Calculated properties

Ni2PtSb6 (P-31m); r²SCAN (remark: metallic, and in good metals electrons carry most of the heat); Pugh's ductility index (B/G): 1.53; longitudinal acoustic velocity: 4.65 km s⁻¹; transverse speed of sound: 2.75 km s⁻¹; average sound speed v_avg: 3.05 km s⁻¹; Debye temp.: 324 K; κ_min: 0.72 W/mK
B6 Ta2 Y1 (P6/mmm); r²SCAN; CIE 1976 lightness: 75; CIE a*: 1; b* coordinate in CIELAB colour space: 1; chroma in the CIE L*a*b* colour space: 2
Au1 Pt2 Ti1 (P4/mmm); r²SCAN; V/N: 15.9 Å3/atom
Ce2 Ir4 Si3 Ta1 (P-4m2); r²SCAN; electronic DOS at the Fermi energy: 0.85 per eV per atom
C26H22Bi2Br6S4 (P-1); r2SCAN+rVV10; stiffness coefficient c44: 7.4 GPa; stiffness coefficient c55: 11.9 GPa; stiffness coefficient c66: 9.9 GPa; stiffness coefficient c14: 6.0 GPa; stiffness coefficient c15: 12.5 GPa; stiffness coefficient c16: 8.0 GPa
Ni3Sb(PO4)4 (Pm); r2SCAN+U; Ni 3d electron count per atom (filled states): 8.1; EF-referenced center of mass of the occupied Ni 3d partial DOS: -3.03 eV; Sb 5s electron count per atom (filled states): 0.7; EF-referenced center of mass of the occupied Sb 5s partial DOS: -11.19 eV; Sb 5p electron count per atom (filled states): 1.1; EF-referenced center of mass of the occupied Sb 5p partial DOS: -7.77 eV
double perovskite Sr2ScTaO6 (P21/c); r²SCAN; splitting of the top two valence bands: 0.00 eV
Ba2PdGe3 (Fmmm); r²SCAN; average interband dielectric loss factor ε″ over the 800–2500 nm band: 20
Ag1 Pd2 Te4 (P2/m); r2SCAN+rVV10; V/N: 24.6 Å3/atom
La3CoGaS7 (P63); r²SCAN; mean Bader effective charge QB of La: 1.96 e; mean Bader effective charge QB of Co: 0.96 e; mean Bader effective charge QB of Ga: 1.31 e; mean Bader effective charge QB of S: -1.16 e
SrScIn4O8 (R3m); r²SCAN; volume-specific absorption cross-section σ_abs/V of a small sphere in H₂O (400–700 nm): 4.5 μm²/μm³; volume-specific absorption cross-section σ_abs/V of a small sphere in H₂O (700–1350 nm): 9.6 μm²/μm³
Br2 Cl4 K2 Ni1 (I4/mmm); r2SCAN+U+rVV10; average Bader volume of K: 20.6 Å³; average Bader volume of Ni: 8.7 Å³; average Bader volume of Br: 31.9 Å³; average Bader volume of Cl: 27.9 Å³
Mn10 N8 Zn1 (C2/m); r²SCAN; dNN(Mn–N): 1.97 Å; dNN(Zn–N): 2.10 Å
C20H30N2O6P2 (P-1); r2SCAN+rVV10; splitting of the top two valence bands: 0.00 eV
SrCo2As2 (I4/mmm); r²SCAN; stiffness coefficient c11: 158 GPa; stiffness coefficient c12: 25.7 GPa; stiffness coefficient c13: 57.2 GPa; stiffness coefficient c33: 87.5 GPa; stiffness coefficient c44: 40.0 GPa; stiffness coefficient c66: 54.3 GPa
chromium(II) orthosilicate (Cr2SiO4) (Fddd); GW (G0W0 from r2SCAN); computed Eg^dir: 4.04 eV; computed energy gap including spin-orbit interaction: 3.98 eV; quasiparticle weight at the valence band maximum: 0.71; spectral weight of the quasiparticle peak at the CBM: 0.73